ordered Sn0.5Si0.5O2 (space group No. 3) by rigid-ion Morse (force field) → minimum optical phonon frequency ω_min at the Γ point (imaginary modes negative) 48.04 cm^-1
BaIrAgIn2 (space group No. 107), uniaxial strain ε = -0.5% along [110] by PBEsol → volume per atom 24.4 Å^3/atom
AuSbTeSe (space group No. 160) by PBEsol (remark: doubtful) → average band velocity magnitude at EF 9.227 10⁵ m/s
ZrSiC2 (space group No. 156) by PBE → ΔEf -0.09 eV per atom
CdMnTe2 (space group No. 8) by PBEsol → minimum distance from Mn to its nearest neighbors 2.669 Å, longest Mn bond length in the first coordination shell 2.700 Å
CdZnSeTe (space group No. 6), -2% equibiaxial strain in (001) by PBEsol+D3 → directionally averaged hole effective mass (harmonic mean) 0.201 m_e
InScO3 (space group R-3c) by PBEsol (remark: without LO-TO splitting) → highest Γ-point phonon frequency 642 cm^-1
lead(II) iodide, 2D slab by PBE+D3 → IP 6.37 eV
Co3PdGe4 (space group No. 6) by PET-OMat-S (machine-learned potential) → K0 145 GPa
HfZrTi2Ge4Si4 (space group No. 21), uniaxial strain ε = +1.5% along [010] by optB88-vdW → calculated band gap Eg 0.00 eV
Al6PAs2Sb3 (space group Pm) by PBE → calculated minimum direct band gap 0.596 eV
BaPt3O6 (space group Cmmm) by PBEsol → N(E) within ~0.2 eV of EF 0.304 states/eV per atom
Cd3Be3SSe5 (space group No. 156) by PET-OMAD-S (machine-learned potential) → elastic modulus C44 18.91 GPa, Voigt-Reuss-Hill Poisson ratio ν_VRH 0.328, longitudinal acoustic velocity (polycrystalline average) 4.282 km s⁻¹, polycrystalline transverse sound velocity 2.168 km s⁻¹, elastic Debye temperature θD 259.5 K
TaNbO5 (space group Pm), +1% uniaxial strain along [001] by GLLB-SC → calculated minimum direct band gap 4.554 eV
AsSb3Se3Te3 (space group Cm) by PET-OMat-S+D3(BJ) (machine-learned potential) → volume per atom 28.5 Å^3/atom
YHF (space group No. 216), at 8 GPa by optB86b-vdW → calculated band gap Eg 0.00 eV